{"compound": "monoclinic AlCdCuSe3", "space_group": "Cm, no. 8", "method": "r²SCAN", "formation energy per atom [eV atom⁻¹]": -0.74}
{"compound": "Ca3Ga4Al2", "space_group": "C2/m", "method": "PET-MAD-S 1.6 (machine-learned potential)", "formation energy per atom [eV atom⁻¹]": -0.51}
{"compound": "Li4H16Sb3PC4O12", "space_group": "P1", "method": "GGA-PBEsol", "remark": "doubtful: it includes the strain energy of another functional's geometry", "formation energy per atom [eV atom⁻¹]": -0.90}
{"compound": "monoclinic GaIn5P4Sb2", "space_group": "Cm, no. 8", "method": "r²SCAN", "formation energy per atom [eV atom⁻¹]": -0.28}
{"compound": "monoclinic ordered Sn2Se2.5S0.5", "space_group": "C2/m, no. 12", "method": "GGA-PBEsol", "formation energy per atom [eV atom⁻¹]": -0.36}
{"compound": "orthorhombic Rh3ScZr2", "space_group": "Immm, no. 71", "method": "RPA@r2SCAN", "formation energy per atom [eV atom⁻¹]": -0.84}
{"compound": "tetragonal BiPSSr4", "space_group": "I4mm, no. 107", "method": "GGA-PBEsol", "formation energy per atom [eV atom⁻¹]": -1.15}
{"compound": "tetragonal PtRh2Sc3", "space_group": "P4/mmm, no. 123", "method": "LDA", "formation energy per atom [eV atom⁻¹]": -1.09}
{"compound": "orthorhombic Al6Co8GeIn", "space_group": "Fmmm, no. 69", "method": "MACE-MPA-0 (machine-learned potential)", "formation energy per atom [eV atom⁻¹]": -0.42}
{"compound": "orthorhombic F14In2SbSc3", "space_group": "Imm2, no. 44", "method": "r²SCAN", "formation energy per atom [eV atom⁻¹]": -3.38}
{"compound": "monoclinic HfSeSnTe3", "space_group": "Pm, no. 6", "method": "r2SCAN+rVV10", "formation energy per atom [eV atom⁻¹]": -0.65}
{"compound": "Cd3Zn3S2Se4", "space_group": "Pm", "method": "PET-MAD-S 1.6 (machine-learned potential)", "formation energy per atom [eV atom⁻¹]": -0.82}